tetragonal CsHI2 [I4/mcm, #140] by PBEsol -> cell volume per atom 41 Å^3/atom